{"formula": "sapphire (Al2O3)", "case": "Sb at the Al position (Sb_{Al}), orientationally averaged, 1×10²⁰ cm⁻³ defects in the -2 charge state, Sb displaced from the lattice site on relaxation, without phonon–carrier scattering", "xc": "HSE06 (partly with r2SCAN force constants) + T-matrix and Boltzmann transport", "remark": "the same calculation in r2SCAN missed its lab check on dopants that give free carriers; the defect's scattering is probably a little low; may not be converged in the phonon mesh; the change in the bonds probably reaches beyond the atoms calculated", "reduction of the lattice thermal conductivity at 300 K [%]": 40, "added thermal resistivity at 300 K [m K/kW]": 18}
{"formula": "wurtzite BeO", "sg": "P6_3mc", "case": "Mg at the Be position (Mg_{Be}), -2 charge state, 1 × 10²⁰ defects per cm³, excluding scattering by free carriers, isotropic average", "xc": "r2SCAN + T-matrix and Boltzmann transport", "remark": "this method missed its lab check on dopants that give free carriers; the defect's scattering is probably a little low", "reduction of the lattice thermal conductivity at 300 K [%]": 75, "added thermal resistivity at 300 K [m K/kW]": 8.7}
{"formula": "3C-SiC", "sg": "F-43m", "case": "interstitial Cl, charge +1, no free-carrier scattering, 1e20 defects/cm³", "xc": "PBEsol (partly with r2SCAN force constants) + T-matrix and Boltzmann transport", "remark": "the same calculation in r2SCAN missed its lab check on dopants that give free carriers; the defect's scattering is probably a little low; may not be converged in the phonon mesh; from a small supercell, whose images affect the defect strongly", "reduction of the lattice thermal conductivity at 300 K [%]": 55, "added thermal resistivity at 300 K [m K/kW]": 2.5}
{"formula": "zinc-blende Ge0.5Si0.5", "case": "Ta at the Si position (Ta_{Si}), ordered approximant, charge state q = +1, Ta off-centering with interstitial–vacancy pair character, 1 x 10^20 defects per cm³, electron–phonon scattering not included", "xc": "HSE06 (partly with r2SCAN force constants) + T-matrix and Boltzmann transport", "remark": "the same calculation in r2SCAN missed its lab check on dopants that give free carriers; from a small supercell, whose images affect the defect strongly; the real, disordered material conducts heat much less well", "reduction of the lattice thermal conductivity at 300 K [%]": 78, "added thermal resistivity at 300 K [m K/kW]": 26}
{"formula": "BN", "sg": "F-43m", "case": "C at the B position (C_{B}), charge state q = 0, spin S = 1/2, defect density 1×10²⁰ cm⁻³", "xc": "PBEsol (partly with r2SCAN force constants) + T-matrix and Boltzmann transport", "remark": "the same calculation in r2SCAN missed its lab check; leaves out scattering by the defect's spin or reorientation", "reduction of the lattice thermal conductivity at 300 K [%]": 28, "added thermal resistivity at 300 K [m K/kW]": 0.45}
{"formula": "Si", "case": "As at an interstitial site (As_{i}), defect charge +1, concentration 1e20 cm⁻³, carrier-phonon scattering not included", "xc": "r2SCAN + T-matrix and Boltzmann transport", "remark": "this method missed its lab check on dopants that give free carriers", "reduction of the lattice thermal conductivity at 300 K [%]": 65, "added thermal resistivity at 300 K [m K/kW]": 11}
{"formula": "AlN (aluminum nitride)", "case": "Sb at the Al position (Sb_{Al}), direction-averaged, at a neutral defect density of 1e20 cm^-3", "xc": "PBEsol (partly with r2SCAN force constants) + T-matrix and Boltzmann transport", "remark": "the same calculation in r2SCAN missed its lab check", "reduction of the lattice thermal conductivity at 300 K [%]": 70, "added thermal resistivity at 300 K [m K/kW]": 7.6}
{"formula": "rutile SnO2", "sg": "P4_2/mnm", "case": "oxygen vacancies, direction-averaged, at a neutral defect density of 1e20 cm^-3", "xc": "HSE06 (partly with r2SCAN force constants) + T-matrix and Boltzmann transport", "remark": "the same calculation in r2SCAN missed its lab check; a lower structure may have been missed; this charge state may not be the stable one", "reduction of the lattice thermal conductivity at 300 K [%]": 40, "added thermal resistivity at 300 K [m K/kW]": 14}
{"formula": "zinc-blende BP", "sg": "F-43m", "case": "Hf on B's site, charge +1, Hf relaxed off the site, no free-carrier scattering, 1e20 defects/cm³", "xc": "HSE06 (partly with r2SCAN force constants) + T-matrix and Boltzmann transport", "remark": "the same calculation in r2SCAN missed its lab check on dopants that give free carriers; from a small supercell, whose images affect the defect strongly", "reduction of the lattice thermal conductivity at 300 K [%]": 81, "added thermal resistivity at 300 K [m K/kW]": 7.8}
{"formula": "diamond (C)", "case": "substitutional W (W_{C}), net charge +1, 1 unpaired e⁻, 1E20 defects/cc, free-carrier scattering omitted", "xc": "r2SCAN + T-matrix and Boltzmann transport", "remark": "this method missed its lab check on dopants that give free carriers; leaves out scattering by the defect's spin or reorientation; rough, as its electronic state depends on the k-points; the force constants are rough", "reduction of the lattice thermal conductivity at 300 K [%]": 87, "added thermal resistivity at 300 K [m K/kW]": 2.8}
{"formula": "InP (indium phosphide)", "case": "Ga at the In position (Ga_{In}), charge q = 0, n_def = 1×10²⁰ cm⁻³", "xc": "r2SCAN + T-matrix and Boltzmann transport", "remark": "this method missed its lab check", "reduction of the lattice thermal conductivity at 300 K [%]": 39, "added thermal resistivity at 300 K [m K/kW]": 9.8}
{"formula": "monoclinic HfO2", "sg": "P21/c", "case": "Ta on Hf's site, charge +1, no free-carrier scattering, 1e20 defects/cm³, averaged over directions", "xc": "PBEsol (partly with r2SCAN force constants) + T-matrix and Boltzmann transport", "remark": "the same calculation in r2SCAN missed its lab check on dopants that give free carriers; the defect's scattering is probably a little low; the change in the bonds probably reaches beyond the atoms calculated; the host's anharmonic force constants fit less well than usual", "reduction of the lattice thermal conductivity at 300 K [%]": 2.0, "added thermal resistivity at 300 K [m K/kW]": 1.5}
{"formula": "monoclinic Ga2O3", "case": "Sc at the Ga position (Sc_{Ga}), oct. Ga site, uncharged, defect conc. 1E20/cm³, direction-averaged", "xc": "HSE06 (partly with r2SCAN force constants) + T-matrix and Boltzmann transport", "remark": "the same calculation in r2SCAN missed its lab check; probably a little high, from the phonon mesh", "reduction of the lattice thermal conductivity at 300 K [%]": 2.5, "added thermal resistivity at 300 K [m K/kW]": 1.6}
{"formula": "GaSb (gallium antimonide)", "case": "H at the Sb position (H_{Sb}), defect charge -2, off-center H resembling an interstitial next to a vacancy, scattering by free carriers excluded, 1e20 defects per cm³", "xc": "r2SCAN + T-matrix and Boltzmann transport", "remark": "this method missed its lab check on dopants that give free carriers; the defect's scattering is probably a little low; rough, as an atom is too loosely held to be harmonic", "reduction of the lattice thermal conductivity at 300 K [%]": 77, "added thermal resistivity at 300 K [m K/kW]": 90}
{"formula": "InN (indium nitride)", "case": "P at the In position (P_{In}), +2 charge state, 1 × 10²⁰ defects per cm³, excluding scattering by free carriers, isotropic average", "xc": "PBEsol (partly with r2SCAN force constants) + T-matrix and Boltzmann transport", "remark": "the same calculation in r2SCAN missed its lab check on dopants that give free carriers; the defect's scattering is probably a little low; the host's gap nearly or wholly closes in this functional", "reduction of the lattice thermal conductivity at 300 K [%]": 52, "added thermal resistivity at 300 K [m K/kW]": 9.6}
{"formula": "beta-Si3N4", "sg": "P63/m", "case": "Mg on Si's site, neutral, 2 unpaired electrons, 1e20 defects/cm³, averaged over directions", "xc": "r2SCAN + T-matrix and Boltzmann transport", "remark": "this method missed its lab check; leaves out scattering by the defect's spin or reorientation; this method makes the pure crystal's conductivity far too high; a defect's relative effect may be much too large; the force constants are rough; sensitive to a small gap between the defect's levels", "reduction of the lattice thermal conductivity at 300 K [%]": 63}
{"formula": "GaAs (gallium arsenide)", "case": "Cd at the Ga position (Cd_{Ga}), defect charge -1, concentration 1e20 cm⁻³, carrier-phonon scattering not included", "xc": "r2SCAN + T-matrix and Boltzmann transport", "remark": "this method missed its lab check on dopants that give free carriers; the defect's scattering is probably a little low", "reduction of the lattice thermal conductivity at 300 K [%]": 37, "added thermal resistivity at 300 K [m K/kW]": 14}
{"formula": "zinc-blende AlP", "sg": "F-43m", "case": "O on P's site, charge +1, O relaxed off the site, no free-carrier scattering, 1e20 defects/cm³", "xc": "PBEsol (partly with r2SCAN force constants) + T-matrix and Boltzmann transport", "remark": "the same calculation in r2SCAN missed its lab check on dopants that give free carriers; the defect's scattering is probably a little low", "reduction of the lattice thermal conductivity at 300 K [%]": 50, "added thermal resistivity at 300 K [m K/kW]": 12}
{"formula": "bixbyite In2O3", "sg": "Ia-3", "case": "oxygen vacancies, defect charge +2, concentration 1e20 cm⁻³, carrier-phonon scattering not included", "xc": "PBEsol (partly with r2SCAN force constants) + T-matrix and Boltzmann transport", "remark": "the same calculation in r2SCAN missed its lab check on dopants that give free carriers; the defect's scattering is probably a little low; the change in the bonds probably reaches beyond the atoms calculated; a lower structure may have been missed; this charge state may not be the stable one", "reduction of the lattice thermal conductivity at 300 K [%]": 13, "added thermal resistivity at 300 K [m K/kW]": 12}
{"formula": "ZnInGaO4", "sg": "R3m", "case": "Au on Ga's site, ordered model, neutral, 1e20 defects/cm³, averaged over directions", "xc": "PBEsol (partly with r2SCAN force constants) + T-matrix and Boltzmann transport", "remark": "the same calculation in r2SCAN missed its lab check; the real, disordered material conducts heat much less well; probably a little high, from the phonon mesh", "reduction of the lattice thermal conductivity at 300 K [%]": 31, "added thermal resistivity at 300 K [m K/kW]": 19}
{"formula": "GaN (gallium nitride)", "case": "Mn at the Ga position (Mn_{Ga}), charge state -1, 5 unpaired electrons, free-carrier scattering neglected, defect concentration 1 × 10²⁰ cm⁻³, directionally averaged", "xc": "r2SCAN + T-matrix and Boltzmann transport", "remark": "this method missed its lab check on dopants that give free carriers; the defect's scattering is probably a little low; leaves out scattering by the defect's spin or reorientation", "reduction of the lattice thermal conductivity at 300 K [%]": 29, "added thermal resistivity at 300 K [m K/kW]": 1.7}
{"formula": "cubic BAs", "sg": "F-43m", "case": "H at an interstitial site (H_{i}), defect charge -1, concentration 1e20 cm⁻³, carrier-phonon scattering not included", "xc": "PBEsol (partly with r2SCAN force constants) + T-matrix and Boltzmann transport", "remark": "the same calculation in r2SCAN missed its lab check on dopants that give free carriers; from a small supercell, whose images affect the defect strongly", "reduction of the lattice thermal conductivity at 300 K [%]": 85, "added thermal resistivity at 300 K [m K/kW]": 4.4}
{"formula": "Ge", "case": "substitutional Ru (Ru_{Ge}), charge q = 0, n_def = 1×10²⁰ cm⁻³", "xc": "PBEsol (partly with r2SCAN force constants) + T-matrix and Boltzmann transport", "remark": "the same calculation in r2SCAN missed its lab check; from a small supercell, whose images affect the defect strongly; the host's gap nearly or wholly closes in this functional; sensitive to a small gap between the defect's levels", "reduction of the lattice thermal conductivity at 300 K [%]": 24, "added thermal resistivity at 300 K [m K/kW]": 6.2}
{"formula": "MgO (magnesium oxide)", "case": "C at the Mg position (C_{Mg}), charge state +2, off-center C, free-carrier scattering neglected, defect concentration 1×10²⁰ cm⁻³", "xc": "PBEsol (partly with r2SCAN force constants) + T-matrix and Boltzmann transport", "remark": "the same calculation in r2SCAN missed its lab check on dopants that give free carriers; the defect's scattering is probably a little low", "reduction of the lattice thermal conductivity at 300 K [%]": 35, "added thermal resistivity at 300 K [m K/kW]": 9.8}